First-principles data

r2SCAN+rVV10 gives La4BiTe3 (#65) a nearest neighbours (La–Bi) of 3.25 Å and a nearest neighbours (La–Te) of 3.25 Å.

r2SCAN+rVV10 gives RbLiPaBr6 (#163) a nearest neighbours (Li–Br) of 2.75 Å, a nearest neighbours (Pa–Br) of 2.81 Å and a nearest neighbours (Rb–Br) of 3.36 Å.

r2SCAN meta-GGA gives YbMgPd (#62) a nearest neighbours (Mg–Pd) of 2.74 Å and a nearest neighbours (Yb–Pd) of 3.02 Å.

r2SCAN meta-GGA gives Ti3Mn2Pt (#123) a nearest neighbours (Ti–Mn) of 2.52 Å and a nearest neighbours (Ti–Pt) of 2.73 Å.

r2SCAN meta-GGA gives SnSbO2Br (#63) a nearest neighbours (Sb–O) of 2.14 Å, a nearest neighbours (Sn–O) of 2.41 Å and a nearest neighbours (Sn–Br) of 3.27 Å.

r2SCAN meta-GGA gives Sc5NiGa2 (#55) a nearest neighbours (Sc–Ni) of 2.57 Å and a nearest neighbours (Sc–Ga) of 2.82 Å.

r2SCAN meta-GGA predicts that HfNiAs (P-6m2) has a nearest neighbours (Ni–As) of 2.24 Å and a nearest neighbours (Hf–Ni) of 2.87 Å.

r2SCAN meta-GGA predicts that MgIrSn4 (I4/mcm) has a nearest neighbours (Ir–Sn) of 2.87 Å and a nearest neighbours (Mg–Ir) of 2.93 Å.

r2SCAN meta-GGA gives Sr5Ge2Si (#140) a nearest neighbours (Ge–Ge) of 2.60 Å, a nearest neighbours (Sr–Ge) of 3.25 Å and a nearest neighbours (Sr–Si) of 3.46 Å.

r2SCAN+rVV10 gives C21H15F2NO (#4) a nearest neighbours (C–H) of 1.08 Å, a nearest neighbours (C–N) of 1.30 Å, a nearest neighbours (C–O) of 1.36 Å, a nearest neighbours (C–C) of 1.38 Å and a nearest neighbours (C–F) of 1.38 Å.

r2SCAN meta-GGA gives Ca2Rh3PtSi4 (#115) a nearest neighbours (Rh–Si) of 2.41 Å, a nearest neighbours (Pt–Si) of 2.44 Å and a nearest neighbours (Ca–Rh) of 3.11 Å.

r2SCAN meta-GGA gives Bi6CdNb3O18 (#1) a nearest neighbours (Nb–O) of 1.82 Å, a nearest neighbours (Bi–O) of 2.12 Å and a nearest neighbours (Cd–O) of 2.13 Å.

r2SCAN meta-GGA gives MgAu2Zn4 (#136) a nearest neighbours (Zn–Zn) of 2.58 Å, a nearest neighbours (Au–Zn) of 2.62 Å and a nearest neighbours (Mg–Au) of 2.82 Å.

r2SCAN+U predicts that TlCuAsO4 (#15) has a nearest neighbours (As–O) of 1.66 Å, a nearest neighbours (Cu–O) of 1.91 Å and a nearest neighbours (Tl–O) of 2.56 Å.

r2SCAN meta-GGA predicts that Sr2CoPdN (#123) has a nearest neighbours (Co–N) of 1.78 Å, a nearest neighbours (Sr–N) of 2.68 Å and a nearest neighbours (Sr–Pd) of 3.22 Å.

r2SCAN meta-GGA gives Y2IrPd (#123) a nearest neighbours (Y–Ir) of 2.99 Å and a nearest neighbours (Y–Pd) of 2.99 Å.

r2SCAN meta-GGA predicts that Mn3Ni (#123) has a nearest neighbours (Mn–Ni) of 2.55 Å and a nearest neighbours (Mn–Mn) of 2.66 Å.

r2SCAN+rVV10 gives KInP (#12) a nearest neighbours (In–P) of 2.63 Å and a nearest neighbours (K–P) of 3.24 Å.

r2SCAN meta-GGA predicts that ThNi2 (P6/mmm) has a nearest neighbours (Ni–Ni) of 2.35 Å and a nearest neighbours (Th–Ni) of 3.02 Å.

r2SCAN+rVV10 predicts that AcAs (#225) has a nearest neighbours (Ac–As) of 3.21 Å.

r2SCAN+rVV10 predicts that K2SrCdSb2 (#26) has a nearest neighbours (Cd–Sb) of 2.94 Å, a nearest neighbours (Sr–Sb) of 3.34 Å and a nearest neighbours (K–Sb) of 3.36 Å.

r2SCAN+rVV10 gives In2SnTe (I-42d) a nearest neighbours (In–Sn) of 2.78 Å and a nearest neighbours (In–Te) of 2.93 Å.

r2SCAN+rVV10 gives C11H14N2O4 (#4) a nearest neighbours (H–N) of 1.01 Å, a nearest neighbours (C–H) of 1.08 Å, a nearest neighbours (C–O) of 1.22 Å, a nearest neighbours (O–N) of 1.23 Å, a nearest neighbours (C–N) of 1.34 Å and a nearest neighbours (C–C) of 1.37 Å.

r2SCAN meta-GGA predicts that Mn2Pd2PtAu2 (#12) has a nearest neighbours (Mn–Pd) of 2.67 Å, a nearest neighbours (Au–Au) of 2.75 Å and a nearest neighbours (Mn–Pt) of 2.75 Å.